Calculations on a Ga atom (with a share of the trapped electrons; neighbours O at 1.85, 1.86 and 1.88 Å; nearest metal In at 2.69 Å; 1.16 Å from the defect) at an O vacancy (charge 0; the missing O was bonded to 2 In and 1 Ga; nearest metals Ga at 1.2 Å, In at 1.8 Å, In at 2.6 Å, Ga at 3.3 Å and Zn at 3.6 Å) in InGaZnO₄ in a low-density amorphous state at 5.53 g/cm³ with r2SCAN ΔSCF (remark: not checked against measurements; a learned potential made the glass) yield a core-level Ga 2p binding-energy shift (relative to its element's mean in the defect-free film) of -0.81 eV.